First-principles data

## HfRu4Ga3 (Pmmm)
r2SCAN results
E_form: -0.5 eV per atom

## Hg6TiP4Cl7 (Pa-3, cubic)
r2SCAN results
E_form: -0.8 eV per atom